Within r2SCAN+SOC, the neutral point defect H_i in Ni3CoGe2Si2 (Amm2, #38) (32-atom cell, chemical potentials of the pure elements) (remark: doubtful: it includes the strain energy of another functional's geometry) is found to have a formation energy E_f of 0.80 eV.

The neutral point defect Va_Nb (12-fold site) in IrRu5Nb4 (P-1, #2) (30-atom cell, chemical potentials of the pure elements) was studied in r2SCAN, where its formation energy E_f equals 3.16 eV.

Within r2SCAN, the neutral point defect H_i in BiAgSr2 (Fm-3m, #225) (32-atom cell, chemical potentials of the pure elements) is found to have a formation energy E_f of 0.50 eV.

A neutral Zr-on-Pd antisite in Zr4CoPd (P4/mcc) (24-atom cell, from the pure elements) was studied in PBEsol, where its formation energy E_f equals 2.47 eV.

Within AM05, a neutral In-on-Al antisite (site 2 of 5) in In2Al5As5Sb2 (Cm) (42-atom cell, from the pure elements) (remark: doubtful: it includes the strain energy of another functional's geometry) is found to have a formation energy E_f of 0.33 eV.

The neutral point defect Va_O (site 7 of 8) in TiGeO4 (Cm, #8) (36-atom cell, chemical potentials of the pure elements) was studied in SevenNet-0 (machine-learned potential), where its formation energy E_f equals 3.60 eV.

Within SevenNet-l3i5 (machine-learned potential), a neutral B interstitial in MnCo2Ga4 (P4/mmm) (28-atom cell, from the pure elements) is found to have a formation energy E_f of 1.15 eV.

The neutral point defect Va_Y (next to 5 Ga and 3 Zn) in Ga2ZnY3 (P-3m1, #164) (36-atom cell, chemical potentials of the pure elements) was studied in PBEsol, where its formation energy E_f equals 2.07 eV.

A neutral Ga vacancy (site 4 of 5) in In2Ga5Sb7 (R3m) (42-atom cell, from the pure elements) was studied in PET-OMat-S (machine-learned potential), where its formation energy E_f equals 2.00 eV.

Within PET-OMat-S+D3(BJ) (machine-learned potential), a neutral Se-on-S antisite (site 1 of 6) in Cd4Hg3S6Se (R3m) (42-atom cell, from the pure elements) is found to have a formation energy E_f of 0.28 eV.

The neutral point defect Va_Si (site 1 of 4) in Nb5Ti5Si6 (Cm, #8) (48-atom cell, chemical potentials of the pure elements) was studied in PBEsol, where its formation energy E_f equals 3.94 eV.

Within PET-OMat-S (machine-learned potential), the neutral point defect H_i in Pd6CrMg (P4/mmm, #123) (32-atom cell, chemical potentials of the pure elements) is found to have a formation energy E_f of -0.27 eV.

Within PBEsol, a neutral Mn vacancy in Fr2MnCl4 (I4/mmm) (28-atom cell, from the pure elements) is found to have a formation energy E_f of 1.76 eV.

A neutral B vacancy (8-fold site) in ScMoB2 (Amm2) (28-atom cell, from the pure elements) was studied in HSE06 (remark: doubtful: it includes the strain energy of another functional's geometry), where its formation energy E_f equals 2.82 eV.

The neutral point defect Sr_i in ordered Ba0.5Sr0.125Ca0.375 (P4/mmm, #123) (32-atom cell, chemical potentials of the pure elements) was studied in HSE06 (remark: doubtful: it includes the strain energy of another functional's geometry), where its formation energy E_f equals 1.39 eV.

Within r2SCAN+D4, the neutral point defect Va_In (site 5 of 5) in Al2GaIn5As8 (Pm, #6) (32-atom cell, chemical potentials of the pure elements) (remark: doubtful: it includes the strain energy of another functional's geometry) is found to have a formation energy E_f of 3.83 eV.

Within PET-OMAD-S (machine-learned potential), the neutral point defect Va_W (site 1 of 2) in WTiN2 (P3m1, #156) (32-atom cell, chemical potentials of the pure elements) is found to have a formation energy E_f of 1.02 eV.

A neutral Ta-on-Al antisite in Ta2Ir2AlSb (Fdd2) (24-atom cell, from the pure elements) was studied in TPSS (remark: doubtful: it includes the strain energy of another functional's geometry), where its formation energy E_f equals 3.16 eV.

Within PBEsol, the neutral point defect Va_Ta in SnFe3Ta2 (P6_3/mmc, #194) (36-atom cell, chemical potentials of the pure elements) is found to have a formation energy E_f of 2.55 eV.

Within PBEsol, the neutral point defect Va_Si (site 4 of 7) in ordered Si0.5Ge0.5 (P1, #1) (Ge-rich limit, 28-atom supercell) is found to have a formation energy E_f of 2.77 eV.

Within MS0, the neutral point defect Va_Pd (site 3 of 5) in Bi3Pd12Pt (P4/mmm, #123) (32-atom cell, chemical potentials of the pure elements) (remark: doubtful: it includes the strain energy of another functional's geometry) is found to have a formation energy E_f of 0.61 eV.

A neutral Si vacancy (site 1 of 7) in Sn2Ge3Si7 (Pm) (24-atom cell, from the pure elements) was studied in SCAN (remark: doubtful: it includes the strain energy of another functional's geometry), where its formation energy E_f equals 2.29 eV.

A neutral Sr vacancy in Sr3PdSn3Bi2 (P31m) (27-atom cell, from the pure elements) was studied in SevenNet-l3i5 (machine-learned potential), where its formation energy E_f equals 2.43 eV.

Within PET-OMat-S (machine-learned potential), the neutral point defect Va_Rb in rubidium calcium chloride (R3c, #161) (30-atom cell, chemical potentials of the pure elements) is found to have a formation energy E_f of 4.31 eV.